DFT results

r2SCAN+rVV10 predicts that an orthorhombic (Pca2_1) ZrO₂(111) ferroelectric capacitor with W-terminated WN(0001) electrodes at zero bias (film thickness 6 cation planes, NiAs-type WN electrodes strained to the film, sharp interfaces, single domain, cubic fluorite reference for P, plane index increasing in the direction of P) (remark: not checked against measurements) has an average cation Bader charge in cation layer 1 of 2.52 e, an average cation Bader charge in cation layer 2 of 2.68 e, an average cation Bader charge in cation layer 3 of 2.68 e, an average cation Bader charge in cation layer 4 of 2.68 e, an average cation Bader charge in cation layer 5 of 2.68 e and an average cation Bader charge in cation layer 6 of 2.41 e.
r2SCAN+rVV10 predicts that a zero-bias MIM junction of FE Hf₀.₅Zr₀.₅O₂(001) (Pca2_1) with Pd(111) on both sides (8 cation layers, ordered alloy, fcc Pd strained to match the film, abrupt interfaces, single domain, polarization referenced to cubic fluorite, layers numbered along the polarization direction) (remark: not checked against measurements; the electrode is strained by up to 5.4%) has an average cation Bader charge in cation layer 1 of 2.59 e, an average cation Bader charge in cation layer 2 of 2.67 e, an average cation Bader charge in cation layer 3 of 2.67 e, an average cation Bader charge in cation layer 4 of 2.67 e, an average cation Bader charge in cation layer 5 of 2.67 e and an average cation Bader charge in cation layer 6 of 2.67 e.
r2SCAN+rVV10 predicts that a shorted capacitor of polar (Pca21) Hf0.5Zr0.5O2 (001) between O-ended IrO2(100) electrodes (8 cation planes thick, ordered alloy, rutile IrO2 strained to fit the film, abrupt single-domain model, polarization counted from cubic fluorite, polarized from bottom to top, with one O vacancy in the outermost layer at the top interface, one per 79 Å², neutral cell, planes counted from the interface that the polarization points away from) (remark: not checked against measurements; the film became distorted at an interface) has an average cation Bader charge in cation layer 1 of 2.65 e, an average cation Bader charge in cation layer 2 of 2.67 e, an average cation Bader charge in cation layer 3 of 2.68 e, an average cation Bader charge in cation layer 4 of 2.67 e, an average cation Bader charge in cation layer 5 of 2.67 e and an average cation Bader charge in cation layer 6 of 2.67 e.
r2SCAN+rVV10 gives an orthorhombic (Pca2_1) Hf₀.₅Zr₀.₅O₂(111) ferroelectric capacitor with N-terminated MoN(0001) electrodes at zero bias (6 cation planes thick, ordered alloy, NiAs-type MoN strained to fit the film, abrupt single-domain model, polarization counted from cubic fluorite, planes counted from the interface that the polarization points away from) (remark: not checked against measurements; the electrode is strained by up to 5.4%; an electrode reconstructed) an average cation Bader charge in cation layer 1 of 2.66 e, an average cation Bader charge in cation layer 2 of 2.68 e, an average cation Bader charge in cation layer 3 of 2.68 e, an average cation Bader charge in cation layer 4 of 2.67 e, an average cation Bader charge in cation layer 5 of 2.67 e and an average cation Bader charge in cation layer 6 of 2.64 e.
r2SCAN+rVV10 gives a wurtzite AlN(0001) film sandwiched between C-terminated TiC(111) electrodes under short-circuit conditions (monodomain film of 8 cation layers, rocksalt TiC electrodes strained to the film lattice, sharp interfaces, layer index increasing along P) (remark: not checked against measurements) an average cation Bader charge in cation layer 1 of 2.39 e, an average cation Bader charge in cation layer 2 of 2.39 e, an average cation Bader charge in cation layer 3 of 2.40 e, an average cation Bader charge in cation layer 4 of 2.40 e, an average cation Bader charge in cation layer 5 of 2.40 e and an average cation Bader charge in cation layer 6 of 2.40 e.
r2SCAN+rVV10 gives a shorted capacitor of polar (Pca21) Hf0.5Zr0.5O2 (111) between Ru(0001) electrodes (6 cation planes thick, ordered alloy, hcp Ru strained to fit the film, abrupt single-domain model, polarization counted from cubic fluorite, polarized from bottom to top, with one O vacancy just above cation plane 1 from the bottom (by its place in the cubic fluorite), on a site that is fourfold in the bulk, one per 45 Å², neutral cell, planes counted from the interface that the polarization points away from) (remark: not checked against measurements) an average cation Bader charge in cation layer 1 of 2.49 e, an average cation Bader charge in cation layer 2 of 2.66 e, an average cation Bader charge in cation layer 3 of 2.67 e, an average cation Bader charge in cation layer 4 of 2.67 e, an average cation Bader charge in cation layer 5 of 2.67 e and an average cation Bader charge in cation layer 6 of 2.51 e.
r2SCAN+rVV10 predicts that a zero-bias MIM junction of FE Hf₀.₅Zr₀.₅O₂(001) (Pca2_1) with Mo(110) on both sides (8 cation planes thick, ordered alloy, at -1% biaxial strain, bcc Mo strained to fit the film, abrupt single-domain model, polarization counted from cubic fluorite, planes counted from the interface that the polarization points away from) (remark: not checked against measurements) has an average cation Bader charge in cation layer 1 of 2.47 e, an average cation Bader charge in cation layer 2 of 2.67 e, an average cation Bader charge in cation layer 3 of 2.67 e, an average cation Bader charge in cation layer 4 of 2.67 e, an average cation Bader charge in cation layer 5 of 2.67 e and an average cation Bader charge in cation layer 6 of 2.67 e.
r2SCAN+rVV10 gives a zero-bias MIM junction of FE Hf₀.₅Zr₀.₅O₂(001) (Pca2_1) with W(110) on both sides (8 cation planes thick, ordered alloy, at +1% biaxial strain, bcc W strained to fit the film, abrupt single-domain model, polarization counted from cubic fluorite, planes counted from the interface that the polarization points away from) (remark: not checked against measurements) an average cation Bader charge in cation layer 1 of 2.44 e, an average cation Bader charge in cation layer 2 of 2.67 e, an average cation Bader charge in cation layer 3 of 2.67 e, an average cation Bader charge in cation layer 4 of 2.67 e, an average cation Bader charge in cation layer 5 of 2.67 e and an average cation Bader charge in cation layer 6 of 2.67 e.
r2SCAN+rVV10 predicts that the Al(111)/wz-Al₀.₆₇Sc₀.₃₃N(0001)/Al(111) heterostructure under short-circuit conditions (thickness 8 cation layers, zigzag-chain ordering of the minority cation, fcc-Al strained to the film's in-plane lattice, single domain, abrupt interfaces, P pointing from the first layer to the last) (remark: not checked against measurements; an electrode reconstructed) has an average cation Bader charge in cation layer 1 of 2.22 e, an average cation Bader charge in cation layer 2 of 2.23 e, an average cation Bader charge in cation layer 3 of 2.22 e, an average cation Bader charge in cation layer 4 of 2.23 e, an average cation Bader charge in cation layer 5 of 2.23 e and an average cation Bader charge in cation layer 6 of 2.23 e.
r2SCAN+rVV10 gives a shorted capacitor of (0001)-oriented wurtzite-type AlN with (001)-oriented, NiO₂-terminated LaNiO₃ electrodes (8 cation planes thick, cubic perovskite LaNiO3 strained to fit the film, single domain, planes counted from the interface that the polarization points away from) (remark: not checked against measurements; an electrode reconstructed; an interface reacted) an average cation Bader charge in cation layer 1 of 2.43 e, an average cation Bader charge in cation layer 2 of 2.40 e, an average cation Bader charge in cation layer 3 of 2.40 e, an average cation Bader charge in cation layer 4 of 2.40 e, an average cation Bader charge in cation layer 5 of 2.40 e and an average cation Bader charge in cation layer 6 of 2.40 e.
r2SCAN+rVV10 gives a shorted capacitor of polar (Pca21) HfO2 (001) between Ti-ended TiN(111) electrodes (8 cation planes thick, rock-salt TiN strained to fit the film, abrupt single-domain model, polarization counted from cubic fluorite, planes counted from the interface that the polarization points away from) (remark: not checked against measurements) an average cation Bader charge in cation layer 1 of 2.18 e, an average cation Bader charge in cation layer 2 of 2.65 e, an average cation Bader charge in cation layer 3 of 2.65 e, an average cation Bader charge in cation layer 4 of 2.66 e, an average cation Bader charge in cation layer 5 of 2.66 e and an average cation Bader charge in cation layer 6 of 2.65 e.
r2SCAN+rVV10 gives the W(110)/wz-AlN(0001)/W(110) heterostructure under short-circuit conditions (10 cation planes thick, bcc W strained to fit the film, abrupt single-domain model, planes counted from the interface that the polarization points away from) (remark: not checked against measurements) an average cation Bader charge in cation layer 1 of 2.39 e, an average cation Bader charge in cation layer 2 of 2.40 e, an average cation Bader charge in cation layer 3 of 2.40 e, an average cation Bader charge in cation layer 4 of 2.40 e, an average cation Bader charge in cation layer 5 of 2.40 e and an average cation Bader charge in cation layer 6 of 2.40 e.
r2SCAN+rVV10 gives a shorted capacitor of polar (Pca21) ZrO2 (001) between RhAl(110) electrodes (8 cation planes thick, CsCl-type RhAl strained to fit the film, abrupt single-domain model, polarization counted from cubic fluorite, planes counted from the interface that the polarization points away from) (remark: not checked against measurements) an average cation Bader charge in cation layer 1 of 2.56 e, an average cation Bader charge in cation layer 2 of 2.68 e, an average cation Bader charge in cation layer 3 of 2.68 e, an average cation Bader charge in cation layer 4 of 2.68 e, an average cation Bader charge in cation layer 5 of 2.68 e and an average cation Bader charge in cation layer 6 of 2.68 e.
r2SCAN+rVV10 predicts that a wurtzite Al₀.₆₇Sc₀.₃₃N(0001) film sandwiched between Si-terminated NiSi₂(111) electrodes under short-circuit conditions (8 cation planes thick, ordered alloy with zigzag chains of the rarer cation, fluorite-type NiSi2 strained to fit the film, abrupt single-domain model, planes counted from the interface that the polarization points away from) (remark: not checked against measurements) has an average cation Bader charge in cation layer 1 of 2.22 e, an average cation Bader charge in cation layer 2 of 2.23 e, an average cation Bader charge in cation layer 3 of 2.23 e, an average cation Bader charge in cation layer 4 of 2.23 e, an average cation Bader charge in cation layer 5 of 2.23 e and an average cation Bader charge in cation layer 6 of 2.23 e.
r2SCAN+rVV10 gives a shorted Hf₀.₅Zr₀.₅O₂-based FeCAP (Pca21 phase, (111) orientation) with Rh(111) electrodes (6 cation planes thick, ordered alloy, fcc Rh strained to fit the film, abrupt single-domain model, polarization counted from cubic fluorite, polarized from bottom to top, with one O vacancy in the outermost layer at the bottom interface, one per 45 Å², neutral cell, planes counted from the interface that the polarization points away from) (remark: not checked against measurements) an average cation Bader charge in cation layer 1 of 2.52 e, an average cation Bader charge in cation layer 2 of 2.67 e, an average cation Bader charge in cation layer 3 of 2.67 e, an average cation Bader charge in cation layer 4 of 2.67 e, an average cation Bader charge in cation layer 5 of 2.67 e and an average cation Bader charge in cation layer 6 of 2.54 e.
r2SCAN+rVV10 gives a short-circuited metal-ferroelectric-metal capacitor of P4mm BaTiO₃(001) with SrO-terminated SrRuO₃(001) as the metal (17 cation planes thick, ending in TiO2, cubic perovskite SrRuO3 strained to fit the film, abrupt single-domain model, with Zr in place of all the outermost cations at its top interface, polarized away from the top interface, planes counted from the interface that the polarization points away from) (remark: not checked against measurements) an average cation Bader charge in cation layer 1 of 2.62 e, an average cation Bader charge in cation layer 2 of 1.54 e, an average cation Bader charge in cation layer 3 of 2.31 e, an average cation Bader charge in cation layer 4 of 1.56 e, an average cation Bader charge in cation layer 5 of 2.30 e and an average cation Bader charge in cation layer 6 of 1.56 e.
r2SCAN+rVV10 gives the Pt(111)/wz-Al₀.₆₇Sc₀.₃₃N(0001)/Pt(111) heterostructure under short-circuit conditions (8 cation planes thick, ordered alloy with zigzag chains of the rarer cation, fcc Pt strained to fit the film, abrupt single-domain model, with Al in place of all the outermost cations at its top interface, polarized toward the top interface, planes counted from the interface that the polarization points away from) (remark: not checked against measurements) an average cation Bader charge in cation layer 1 of 2.23 e, an average cation Bader charge in cation layer 2 of 2.23 e, an average cation Bader charge in cation layer 3 of 2.23 e, an average cation Bader charge in cation layer 4 of 2.23 e, an average cation Bader charge in cation layer 5 of 2.23 e and an average cation Bader charge in cation layer 6 of 2.23 e.
r2SCAN+rVV10 predicts that a zero-bias MIM junction of FE Hf₀.₅Zr₀.₅O₂(001) (Pca2_1) with Pt(110) on both sides (8 cation planes thick, ordered alloy, fcc Pt strained to fit the film, abrupt single-domain model, polarization counted from cubic fluorite, polarized from bottom to top, with one O vacancy in the outermost layer at the top interface, one per 79 Å², neutral cell, planes counted from the interface that the polarization points away from) (remark: not checked against measurements; the electrode is strained by up to 5.7%; an electrode reconstructed) has an average cation Bader charge in cation layer 1 of 2.61 e, an average cation Bader charge in cation layer 2 of 2.67 e, an average cation Bader charge in cation layer 3 of 2.67 e, an average cation Bader charge in cation layer 4 of 2.67 e, an average cation Bader charge in cation layer 5 of 2.67 e and an average cation Bader charge in cation layer 6 of 2.67 e.
r2SCAN+rVV10 predicts that a shorted capacitor of polar (Pca21) Hf0.5Zr0.5O2 (001) between Ir(110) electrodes (8 cation planes thick, ordered alloy, fcc Ir strained to fit the film, abrupt single-domain model, polarization counted from cubic fluorite, polarized from bottom to top, with one O moved from the film's outermost layer into the electrode at the top interface, one per 79 Å², neutral cell, planes counted from the interface that the polarization points away from) (remark: not checked against measurements; an electrode reconstructed; the defect is spread over several sites) has an average cation Bader charge in cation layer 1 of 2.60 e, an average cation Bader charge in cation layer 2 of 2.67 e, an average cation Bader charge in cation layer 3 of 2.67 e, an average cation Bader charge in cation layer 4 of 2.67 e, an average cation Bader charge in cation layer 5 of 2.67 e and an average cation Bader charge in cation layer 6 of 2.67 e.
r2SCAN+rVV10 gives a shorted Ga₀.₆₇Sc₀.₃₃N thin-film capacitor (wurtzite structure, (0001) orientation) with WN(0001) electrodes terminated by nitrogen (8 cation planes thick, ordered alloy with zigzag chains of the rarer cation, NiAs-type WN strained to fit the film, abrupt single-domain model, planes counted from the interface that the polarization points away from) (remark: not checked against measurements; an electrode reconstructed) an average cation Bader charge in cation layer 1 of 1.72 e, an average cation Bader charge in cation layer 2 of 1.71 e, an average cation Bader charge in cation layer 3 of 1.70 e, an average cation Bader charge in cation layer 4 of 1.70 e, an average cation Bader charge in cation layer 5 of 1.69 e and an average cation Bader charge in cation layer 6 of 1.70 e.